DFT results

| compound | case | functional | E_strain [meV atom⁻¹] | uniaxial stress σ (positive in tension) [GPa] |
|---|---|---|---|---|
| laurite (RuS2) | -1.5% uniaxial deformation along [111] | PET-OMAD-S (machine-learned potential) | 2.412 | -3.600 |